Within DFT-LDA, the (110) surface plane of CaYCu2Ga4 (Amm2) (5.3 Å film) (remark: doubtful: it includes the strain energy of another functional's geometry) is found to have a specific surface energy of 1.58 J m-2.